We ran PBEsol ΔSCF on r2SCAN+rVV10 geometries on a C atom (in C2H5Cl2HfO2; bonded to 2 H, O and C; one of 2 alike) of the adsorbed product of the step O-HfCl3* + glycol → O-HfCl2(OCH2CH2OH)* + HCl (earlier: HfCl4 binds at O-H and loses Cl as HCl) on α-cristobalite SiO2(101) surface with 4.9 single silanol groups per nm² (adsorption density 0.61 nm⁻²) (remark: its lab check passed, but had no case like this; the product may have lower forms) and found that its BE(C 1s) relative to E_vac of the surface prior to adsorption (single-line experimental calibration) is 292.50 eV.